Simulation summary

According to LAK, Hf5TiSi6 (hafnium titanium silicide) (C2, no. 5) (remark: doubtful: it includes the strain energy of another functional's geometry) has an enthalpy of formation of -0.74 eV per atom.
According to MACE-MPA-0 (machine-learned potential), the Cl_O defect in cubic uranium dioxide (1 out of 16) has a substitution energy of 5.56 eV.
At the PET-OMAD-S (machine-learned potential) level, Ta9Zn2Pd25 (C2) (far pair) shows a binding energy Eb of the defect pair (negative for attraction) of 0.288 eV.
At the PBEsol level, Al3 As5 B1 Ga1 (Imm2, no. 44) shows a mean atomic volume of 20.9 Å³/atom.
According to r2SCAN, Sn11Si (tin silicide) (C2, no. 5) has a hole conductivity effective mass (directional harmonic mean) of 0.128 mₑ and a median of the energy distribution of optical transitions of 1.804 eV.
At the PBEsol level, the Cd_Cu defect (next to 4 Cu, 2 Fe and 8 Hf) in Hf-Fe-Cu compound Hf4FeCu3 (Pmmm, no. 47) (1 out of 12) shows a substitution energy of 0.73 eV.
According to HSE06, the (010) face of Cd2HgTe3 (cadmium mercury telluride) (Cc, no. 9) (t_film = 20.7 Å) has a calculated VBM–CBM gap of 1.36 eV.
At the HSE06 level, a (110) film of Ta3MnRu2 (about 9 Å thick, with Fe for the outermost Mn) shows an E_vac − EF of 4.70 eV.
At the LDA level, the (001) face of Au-Ag-In compound Au6Ag2In (C2/m, no. 12) (t_film = 8.2 Å) shows a near-Fermi-level density of states (DOS, window half-width ≈ 0.2 eV) of 0.324 states/eV per atom.
According to PBEsol, the Nb-Ni compound Nb2Ni3 (C2/m, no. 12) has a near-Fermi-level density of states (DOS, window half-width ≈ 0.4 eV) of 0.999 states/eV per atom.
According to HSE06, MgCd5Te6 (magnesium cadmium telluride) (R3, no. 146) has a calculated width of the largest electronic gap close to EF of 1.813 eV and a calculated E_LUMO − E_HOMO of 1.813 eV.
At the optB88-vdW level, the V_Pb^0 defect (site 1 of 4) in Pb7 Se6 Te1 (R-3m, no. 166) (42 atoms per supercell) shows a calculated width of the largest electronic gap close to EF of 0.525 eV and a calculated E_LUMO − E_HOMO of 0.000 eV.
According to PET-OMat-S+D3(BJ) (machine-learned potential), the Si_P defect (next to 4 Ga) in Al2 Ga4 N3 P3 (P2, no. 3) (1 out of 6) has a substitution energy of 1.84 eV.
At the r2SCAN level, the As_Bi defect in La2Sc2Bi2P (lanthanum scandium bismuth phosphide) (I4/mmm, no. 139) (1 out of 10) shows a near-Fermi-level density of states (DOS, window half-width ≈ 0.4 eV) of 0.854 states/eV per atom.
According to PBEsol, the Ti_Nb defect in Nb4NiAs (niobium nickel arsenide) (P4/mcc, no. 124) (1 out of 16) has a near-Fermi-level density of states (DOS, window half-width ≈ 0.4 eV) of 0.889 states/eV per atom.
At the r2SCAN+SOC level, the (100) face of S1 Se5 Sn5 (C2/m, no. 12) (t_film = 12.2 Å) (remark: doubtful: it includes the strain energy of another functional's geometry) shows a γ_surf of 0.44 J/m².
At the PBEsol level, BeZn2S3 (Imm2) shows a wavenumber of the lowest-lying optical phonon at the Brillouin zone centre (negative if imaginary) of 91.40 1/cm.
According to LDA, Al6 As1 In2 P1 Sb6 (Cm, no. 8) (remark: doubtful: it includes the strain energy of another functional's geometry) has a ΔE_mix vs. Pm InAl3AsSb3 and Pm InAl3PSb3 of 0.137 meV/atom.
According to r2SCAN, the Mg-Ga compound MgGa5 (R32, no. 155) (remark: doubtful) has a near-Fermi-level density of states (DOS, window half-width ≈ 0.4 eV) of 0.329 states/eV per atom.
According to HSE12s, the (110) face of Hf-Fe-Pd compound Hf5Fe4Pd (P4/mmm, no. 123) (t_film = 8.7 Å) (remark: doubtful: it includes the strain energy of another functional's geometry) has a γ_surf of 2.63 J/m².
According to PBEsol, the (10-10) face of TaCrN (tantalum chromium nitride) (P31m, no. 157) (t_film = 13.1 Å) has an E_vac − EF of 4.04 eV.
At the PET-OMAD-S (machine-learned potential) level, K2NaH3Cl6 (C2/m) shows a bulk modulus of 13 GPa.
At the r2SCAN level, the Mo_Te^0 defect in Mo2 S3 Te1 (Pmc21, no. 26) (pure-element reservoirs, 24-atom supercell) (remark: doubtful: it includes the strain energy of another functional's geometry) shows an energy of formation of 3.65 eV.
At the BEEF-vdW level, the Hg_Cd defect in Mg3CdO4 (magnesium cadmium oxide) (Pmn21, no. 31) (1 out of 4) shows a calculated width of the largest electronic gap close to EF of 2.003 eV and a calculated E_LUMO − E_HOMO of 2.003 eV.
According to HSE06, the (001) face of NbWMo2C2 (niobium tungsten molybdenum carbide) (P21, no. 4) (t_film = 12.1 Å) has an E_vac − EF of 3.86 eV.
At the HSE06 level, the (001) surface of VMoRu (P4/nmm) (9.2 Å film) shows an E_vac − EF of 3.76 eV.
According to BLYP, FeCoPd2As2 (iron cobalt palladium arsenide) (P-4m2, no. 115) has a near-Fermi-level density of states (DOS, window half-width ≈ 0.4 eV) of 0.775 states/eV per atom, a DOS spin polarization near EF of -47.25 % and a highest spin moment of any atom of 1.336 Bohr magnetons.
According to r2SCAN+SOC, the Ba-Rh-Au-Zn compound Ba4Rh2AuZn (P-6m2, no. 187) has a near-Fermi-level density of states (DOS, window half-width ≈ 0.4 eV) of 0.748 states/eV per atom.
According to r2SCAN+rVV10, the (100) face of Ir-Rh-Ni compound Ir4Rh4Ni (I4/mmm, no. 139) (t_film = 8.0 Å) has a calculated VBM–CBM gap of 0.00 eV.
At the PBEsol level, the In_Sn defect (site 3 of 4) in Ge1 Sn1 Te2 (Cm, no. 8) (1 out of 12) shows a substitution energy of 0.15 eV.
At the r2SCAN level, Ga substituting for In (11-fold site) in Sc3Ni2In4 (P-6) (1 in 12) shows a near-Fermi-level density of states (DOS, window half-width ≈ 0.4 eV) of 0.373 states/eV per atom.
At the HSE06 level, the V_Ru^0 defect in BaRuIrGe2 (barium ruthenium iridium germanide) (I-4m2, no. 119) (pure-element reservoirs, 25-atom supercell) (remark: doubtful: it includes the strain energy of another functional's geometry) shows an energy of formation of 1.27 eV.